FeGa6Ge2 (space group P-62m) / GGA-PBEsol / mass density: 7.031 g/cm^3 / ⟨d_NN⟩: 2.507 Å / lattice parameter along the a axis: 6.844 Å / unit cell dimension c: 3.606 Å / average distance from the Ga site to its first coordination shell: 2.712 Å